We ran HSE06 on a (11-20)-oriented GaAl4N2As3 surface (R3m) (3.7 Å film) (remark: doubtful: the cells may differ in a second way, such as a distortion that only some of them made, so their differences needn't come from the stated change) and found that its calculated E_gap is 2.5 eV.